## Y4GaSi3 (Pmm2, No. 25)
r²SCAN results
formation energy from the elements: -0.9 eV/atom

## Mg2NiAg (P4/mmm, No. 123)
r²SCAN results
formation energy from the elements: -0.1 eV/atom

## SrNiZnGa (R3m, No. 160)
r²SCAN results
formation energy from the elements: -0.4 eV/atom

## CeAm2N3 (Immm, No. 71)
r²SCAN results
formation energy from the elements: -1.4 eV/atom

## MgNi5B2 (Immm)
r²SCAN results
formation energy from the elements: -0.2 eV/atom

## TaNbRu (P3m1)
r²SCAN results
formation energy from the elements: -0.3 eV/atom

## ThNiCd (Cmcm)
r²SCAN results
formation energy from the elements: -0.4 eV/atom

## LiAmW2O8 (P2/c, No. 13)
r²SCAN results
formation energy from the elements: -2.6 eV/atom